According to r2SCAN on r2SCAN+rVV10 geometries, a surface Mo atom (bonded to 10 Mo, and to Ti of the adsorbate; level with the adsorbate-free surface's top heavy atom) beside the adsorbed product of the step TiCl3* → TiCl2* + Cl* (earlier: TiCl4 dissociates at its bond to Cl) on bare (110)-oriented molybdenum surface (coverage = 0.89/nm2) (remark: the product may have lower forms) has a Bader charge of Mo (ground state) of -0.27 e and a Bader charge of Mo (with the core hole, counting its charge) of -0.73 e.